Formula	Case	Method	Remark	Net spin moment (charge state +1) [μB]	Length of the H atom's shortest bond, to Si (charge state +1) [Å]	Intrinsic atomic orbital (IAO) charge of the H atom (charge state +1) [e]
interstitial hydrogen near the interfaces of a ZrO2/SiO2 bilayer dielectric on Si(001)	upper (001) Si/SiO2 face, interface 1, 6.5 Å into Si, bonded to 2 Si (charge +1) or 1 Si (charge -1)	hybrid DFT (HSE06)	one site in one model; its depth differs with its charge	0.00	1.596	-0.13